Relaxed structures from a DFT study of the gas-phase protolysis Co(tmeda)Cl2 + HN(CH3)2 → Co(N(CH3)2)(tmeda)Cl + HCl; tmeda: tetramethylethylenediamine

They can include metastable forms and fragments. Learned potentials proposed many of the starting structures.

A free molecule (8 C, 1 Cl, 1 Co, 22 H and 3 N atoms, quartet), relaxed in ωB97X-D3(BJ):
35
pbc="F F F"
Co -0.112 0.651 0.813
C 0.181 0.65 -2.223
H 0.803 0.527 -3.131
H -0.474 -0.221 -2.1
H -0.468 1.524 -2.354
N 1.017 0.845 -1.031
C 1.719 2.134 -1.109
H 2.388 2.173 -1.99
H 2.295 2.289 -0.188
H 0.98 2.944 -1.187
C 1.989 -0.252 -0.865
H 2.577 -0.398 -1.792
H 2.687 0.05 -0.07
C 1.299 -1.553 -0.481
H 0.57 -1.829 -1.254
H 2.041 -2.372 -0.433
N 0.58 -1.427 0.803
C -0.535 -2.38 0.86
H -1.019 -2.312 1.843
H -0.184 -3.42 0.712
H -1.276 -2.125 0.091
C 1.492 -1.656 1.935
H 1.867 -2.697 1.932
H 0.962 -1.456 2.876
H 2.333 -0.955 1.89
C -2.979 0.156 1.198
H -3.465 0.86 1.907
H -2.586 -0.68 1.797
H -3.789 -0.251 0.553
N -1.931 0.784 0.428
C -2.443 1.935 -0.281
H -1.628 2.49 -0.776
H -2.953 2.657 0.393
H -3.18 1.657 -1.065
Cl 1.24 1.658 2.299

The reactants' complex (8 C, 2 Cl, 1 Co, 23 H and 3 N atoms, quartet), relaxed in ωB97X-D3(BJ):
37
pbc="F F F"
Co -0.55 -0.267 0.381
C -0.227 1.574 -1.973
H -1.016 1.006 -2.484
H -0.704 2.29 -1.292
H 0.367 2.112 -2.736
N 0.618 0.65 -1.201
C 1.18 -0.372 -2.1
H 1.756 0.105 -2.915
H 0.369 -0.97 -2.531
H 1.822 -1.059 -1.539
C 1.703 1.396 -0.532
H 2.514 1.619 -1.25
H 1.29 2.357 -0.198
C 2.25 0.628 0.66
H 3.135 1.153 1.069
H 2.573 -0.375 0.346
N 1.217 0.457 1.692
C 0.975 1.72 2.406
H 1.902 2.058 2.91
H 0.187 1.568 3.152
H 0.617 2.499 1.726
C 1.649 -0.545 2.678
H 0.84 -0.71 3.402
H 2.548 -0.195 3.222
H 1.86 -1.496 2.177
Cl 0.295 -2.414 0.393
Cl -1.884 1.493 1.098
C -3.088 -1.743 0.505
H -2.499 -2.636 0.757
H -3.176 -1.105 1.395
H -4.098 -2.052 0.18
N -2.383 -0.995 -0.549
H -2.878 -0.12 -0.693
C -2.312 -1.76 -1.796
H -3.305 -2.13 -2.11
H -1.637 -2.614 -1.649
H -1.909 -1.128 -2.601
